rhombohedral Bi2 Fe1 O6 Sc1 in R3 was studied in CHGNet 0.3.0 (machine-learned potential) (remark: not the ground state), where its elastic constant C44 equals 38.46 GPa, its Poisson's ratio (Hill average) equals 0.304, its longitudinal speed of sound in a polycrystal equals 4.240 km/s, its transverse speed of sound in a polycrystal equals 2.251 km/s and its elastic Debye temperature equals 314.9 K.
Within DFT (PBEsol), orthorhombic ordered Si₀.₅Ge₀.₅C₇ in Imm2 (remark: doubtful: it includes the strain energy of another functional's geometry) is found to have an energy of mixing from SiC7 and GeC7 in the Amm2 structure of 0.809 meV/atom.
Within DFT (PBE), a Ga_Si center (site 1 of 2) in trigonal C2 Hf1 Si1 in P3m1 (1 in 8) is found to have a substitution energy of 1.82 eV.
The (010) facet of monoclinic ordered GaAs₀.₅P₀.₅ in Cm (11.7 Å film) was studied in HSE06@PBE, where its electron affinity equals 3.67 eV.
Within revPBE, antiperovskite Ti₃InC in Pm3̄m is found to have a density of states within about 0.4 eV of the Fermi level of 0.709 states/eV per atom.
monoclinic As1 Ga3 O12 P2 in C2 was studied in DFT (LDA), where its energy of mixing from GaPO4 and GaAsO4 in the P3121 structure equals 1.139 meV/atom.
Within DFT (PBE), a C_N center (next to 4 Ge) in rhombohedral ordered Sn₀.₅Ge₂.₅N₄ in R3̄m (1 in 16) is found to have a lattice constant a of 5.969 Å, a lattice constant c of 14.88 Å, a mean distance from the doped site to its 4 nearest neighbours of 2.065 Å and a change in volume per atom of 0.911 %.
Within DFT (PBEsol), the (001) facet of tetragonal As2 Lu1 Ni4 in P4₂/mnm (5.6 Å film) is found to have a calculated band gap of 0.00 eV.